With rev-vdW-DF2, we obtain for the reaction Ni(Me-amd)2(g) + 4 HCOOH(g) → Ni(s) + 4 HCN(g) + 8 CO(g) + 11 H2(g) (Me-amd: N,N'-dimethylacetamidinate) (remark: this method missed its lab check, putting depositions too far uphill) a reaction energy without zero-point or thermal corrections of 16.55 eV, a reaction Gibbs energy at 200 °C with all gaseous species at partial pressures of 1 bar of 1.79 eV, a reaction Gibbs energy at 300 °C with all gaseous species at partial pressures of 1 bar of -0.67 eV and a reaction Gibbs energy at 400 °C with all gaseous species at partial pressures of 1 bar of -3.15 eV.
With optB88-vdW//rev-vdW-DF2, we obtain for CoH(PF3)4(g) + 2/3 Si3H8(g) → CoSi2(s) + 4 PF3(g) + 19/6 H2(g) (remark: this method missed its lab check, putting depositions too far uphill) a reaction energy without zero-point or thermal corrections of 0.44 eV, a reaction Gibbs energy at 200 °C with all gaseous species at partial pressures of 1 bar of -3.43 eV, a reaction Gibbs energy at 300 °C with all gaseous species at partial pressures of 1 bar of -4.15 eV and a reaction Gibbs energy at 400 °C with all gaseous species at partial pressures of 1 bar of -4.87 eV.
With RPBE//rev-vdW-DF2, we obtain for the reaction Ir(C2H4)2Cp(g) + 5/2 CH3OH(g) → Ir(s) + 9/2 C2H4(g) + 5/2 HCHO(g) (remark: this method missed its lab check, putting depositions too far uphill) a reaction energy without zero-point or thermal corrections of 1.93 eV, a reaction Gibbs energy at 200 °C with all gaseous species at partial pressures of 1 bar of -1.18 eV, a reaction Gibbs energy at 300 °C with all gaseous species at partial pressures of 1 bar of -1.73 eV and a reaction Gibbs energy at 400 °C with all gaseous species at partial pressures of 1 bar of -2.28 eV.
Calculations on the reaction MoCl5(g) + 13/6 SiH3CH3(g) → MoSi2(s) + 1/6 SiCl3CH3(g) + 2 CH4(g) + 9/2 HCl(g) with optB88-vdW//rev-vdW-DF2 (remark: this method missed its lab check, putting depositions too far uphill) yield a reaction energy without zero-point or thermal corrections of -1.29 eV, a reaction Gibbs energy at 200 °C with all gaseous species at partial pressures of 1 bar of -3.06 eV, a reaction Gibbs energy at 300 °C with all gaseous species at partial pressures of 1 bar of -3.43 eV and a reaction Gibbs energy at 400 °C with all gaseous species at partial pressures of 1 bar of -3.80 eV.
Calculations on the reaction Ru(acac)3(g) + 11/6 Al(CH3)3(g) → Ru(s) + 11/6 Al(acac)(CH3)2(g) + 2/3 CH3CHO(g) + 11/4 C2H4(g) + 5/6 CO2(g) (acac: acetylacetonate) with rev-vdW-DF2 (remark: this method missed its lab check, putting depositions too far uphill) yield a reaction energy without zero-point or thermal corrections of -2.35 eV, a reaction Gibbs energy at 200 °C with all gaseous species at partial pressures of 1 bar of -4.75 eV, a reaction Gibbs energy at 300 °C with all gaseous species at partial pressures of 1 bar of -5.22 eV and a reaction Gibbs energy at 400 °C with all gaseous species at partial pressures of 1 bar of -5.67 eV.
With rev-vdW-DF2, we obtain for the reaction 5 Al(CH3CH(CH2)CH3)3(g) + Ni(tmeda)Cl2(g) → NiAl3(s) + 2 AlCl(g) + 11 CH3C(CH2)CH3(g) + 6 CH3CCH(g) + C2H2(g) + 2 HCN(g) + 35/2 H2(g) (tmeda: tetramethylethylenediamine) (remark: this method missed its lab check, putting depositions too far uphill) a reaction energy without zero-point or thermal corrections of 31.15 eV, a reaction Gibbs energy at 200 °C with all gaseous species at partial pressures of 1 bar of 2.64 eV, a reaction Gibbs energy at 300 °C with all gaseous species at partial pressures of 1 bar of -2.27 eV and a reaction Gibbs energy at 400 °C with all gaseous species at partial pressures of 1 bar of -7.19 eV.
Calculations on the reaction WH2Cp2(g) + 4 CH3OH(g) → W(s) + 5 C2H4(g) + 4 HCHO(g) with rev-vdW-DF2 (remark: this method missed its lab check, putting depositions too far uphill) yield a reaction energy without zero-point or thermal corrections of 4.25 eV, a reaction Gibbs energy at 200 °C with all gaseous species at partial pressures of 1 bar of 0.61 eV, a reaction Gibbs energy at 300 °C with all gaseous species at partial pressures of 1 bar of -0.06 eV and a reaction Gibbs energy at 400 °C with all gaseous species at partial pressures of 1 bar of -0.71 eV.
Calculations on the reaction Cu(hfac)2(g) + CH3CH(CH3)OH(g) → Cu(s) + 2 Hhfac(g) + CH3C(CH3)O(g) (Hhfac: hexafluoroacetylacetone (enol), hfac: hexafluoroacetylacetonate) with optB88-vdW//rev-vdW-DF2 (remark: this method missed its lab check, putting depositions too far uphill) yield a reaction energy without zero-point or thermal corrections of -0.16 eV, a reaction Gibbs energy at 200 °C with all gaseous species at partial pressures of 1 bar of -1.24 eV, a reaction Gibbs energy at 300 °C with all gaseous species at partial pressures of 1 bar of -1.44 eV and a reaction Gibbs energy at 400 °C with all gaseous species at partial pressures of 1 bar of -1.64 eV.
Calculations on the reaction Hf(CH3)2Cp2(g) + 1/2 Si2H6(g) → HfSi(s) + 2 CpH(g) + 1/2 C2H4(g) + 1/2 H2(g) + CH4(g) with rev-vdW-DF2 (remark: this method missed its lab check, putting depositions too far uphill) yield a reaction energy without zero-point or thermal corrections of 0.35 eV, a reaction Gibbs energy at 200 °C with all gaseous species at partial pressures of 1 bar of -1.18 eV, a reaction Gibbs energy at 300 °C with all gaseous species at partial pressures of 1 bar of -1.50 eV and a reaction Gibbs energy at 400 °C with all gaseous species at partial pressures of 1 bar of -1.82 eV.
With rev-vdW-DF2, we obtain for the reaction Mo((CH3)3CN)2(N(CH3)2)2(g) + 8 O3(g) → Mo(s) + 12 CO2(g) + 15 H2(g) + 2 N2(g) (remark: this method missed its lab check, putting depositions too far uphill) a reaction energy without zero-point or thermal corrections of -52.06 eV, a reaction Gibbs energy at 200 °C with all gaseous species at partial pressures of 1 bar of -66.69 eV, a reaction Gibbs energy at 300 °C with all gaseous species at partial pressures of 1 bar of -69.18 eV and a reaction Gibbs energy at 400 °C with all gaseous species at partial pressures of 1 bar of -71.70 eV.